We ran rev-vdW-DF2 on Ta_6 on fully CH₃-terminated Si(111) (one CH₃ on each top Si atom) (lowest form found, unreacted with the surface) (remark: the same calculation in r2SCAN+rVV10 missed its lab check; may include a change of the surface itself; rests on an intact structure that is metastable against reacting with the surface) and found that its binding energy per atom relative to isolated adatoms (positive = bound) is 4.93 eV and its energy required to detach a single atom from the cluster onto the bare surface as an isolated adatom is 6.01 eV.
When Mo_6/O-TiN(111) (full O layer on the next N sites) (lowest form found, unreacted with the surface) is calculated with DFT-PBEsol (remark: the same calculation in r2SCAN+rVV10 missed its lab check; an idealized termination), the binding energy per atom relative to isolated adatoms (positive = bound) is 0.72 eV, the energy required to detach a single atom from the cluster onto the bare surface as an isolated adatom is 1.48 eV, the excess energy per atom relative to the bulk metal is 2.41 eV, the mean adsorption energy per atom relative to free atoms (positive = exothermic) is 4.71 eV, the E_frag (4 + 2 atoms, fragments adsorbed) is 2.86 eV and the E_frag (3 + 3 atoms, fragments adsorbed) is 3.33 eV.
We ran r2SCAN+rVV10 on a 6-atom Ru cluster on α-cristobalite SiO2(101) with 4.9 single silanols per nm² (lowest form found, unreacted with the surface) (remark: this method missed its lab check; may include a change of the surface itself; rests on an intact structure that is metastable against reacting with the surface) and found that its binding energy per atom relative to isolated adatoms (positive = bound) is 2.85 eV, its excess energy per atom relative to the bulk metal is 3.06 eV, its mean adsorption energy per atom relative to free atoms (positive = exothermic) is 3.61 eV, its E_frag (4 + 2 atoms, fragments adsorbed) is 5.27 eV and its E_frag (3 + 3 atoms, fragments adsorbed) is 5.29 eV.